GW (G0W0 from HSE06) predicts that AgHg2InTe4 in I-42m, no. 121 has a computed minimum direct band gap of 0.59 eV, a QP renormalization factor Z_VBM of 0.74 and a CBM quasiparticle weight Z of 0.76.
hybrid DFT (HSE06) predicts that CsF5 in P63/mmc, no. 194 has a computed minimum direct band gap of 3.77 eV and a computed band gap with SOC of 3.44 eV.
DFT (r2SCAN) gives LiGdS2 in R-3m, no. 166 a computed minimum direct band gap of 2.34 eV.
hybrid DFT (HSE06) predicts that Hg3PuO2F6 in Cmmm, no. 65 has a computed minimum direct band gap of 2.51 eV.